First-principles data

rev-vdW-DF2 predicts that iodine atom adsorbed on Ni/Si-terminated NiSi (111) with a prior I coverage of 5.2 per nm² (1.16 nm² cell) (remark: this method missed its lab check on clean surfaces; the layer rearranges into a higher form than its reference, and a lower one may exist) has an adsorption energy (negative if bound) of -1.85 eV and a change in adsorption energy from the clean surface (positive if weaker) of 0.95 eV. r²SCAN+rVV10 gives hafnium incorporated on the magnesium sublattice in Mg₃CdTe₄ [P-43m, no. 215] (an ordered alloy) (remark: the spin is unsure) a unpaired electrons (charge +2) of 0.0, a unpaired electrons (charge +1) of 1, a unpaired electrons (charge -1) of 1, a local moment on the Hf atom (charge +1, in its PAW sphere) of 0.61 μB and a local moment on the Hf atom (charge -1, in its PAW sphere) of 0.62 μB. PBEsol (partly with r²SCAN force constants) + T-matrix and Boltzmann transport gives chromium incorporated on the indium sublattice in bixbyite In₂O₃ [Ia-3, no. 206] (C2-symmetric In site, neutral, 3 unpaired electrons, 1e20 defects/cm³) (remark: the same calculation in r2SCAN missed its lab check; leaves out scattering by the defect's spin or reorientation; sensitive to a small gap between the defect's levels) a reduction of the lattice thermal conductivity at 300 K of 4.7 % and an added thermal resistivity at 300 K of 3.8 m K/kW. RPBE//rev-vdW-DF2 gives scission of surface-bound Zn(C₂H₅)₂ into surface-bound Zn(C₂H₅) and C₂H₅ on Ru(0001) predosed with F to 11.8 atoms/nm² (1.02 nm² cell) (remark: only an estimate, as no saddle converged; a reactant or product has no intact minimum; the clean surface's value is doubtful; it binds differently on the clean surface) an energy of the transition state less that on the clean surface, both relative to the gas of -0.84 eV.